Simulation summary

Compound, Space group, Case, Theory, Remark, Nuclear quadrupole coupling constant of ¹⁷O [MHz], Integrated spin magnetization in the atom's Voronoi volume [electrons]
baddeleyite (zirconium(IV) oxide), -, "Ag-on-Zr substitution, charge 0, spin 1/2, about C1 symmetry, nucleus: O with 1 Ag at 1.98 Å and 2 Zr at 2.10 to 2.15 Å, 2.77 Å from the atom with the most spin", r2SCAN on HSE06 geometries, "a lower, rearranged state exists", -6.78, 0.025
α-Al2O3, R-3c, "La on Al's site next to Y on Al's site, charge +2, spin 1, about C1 symmetry, nucleus: O with 4 Al at 1.86 to 1.99 Å, 2.55 Å from the atom with the most spin", r2SCAN on HSE06 geometries, -, 1.77, 0.046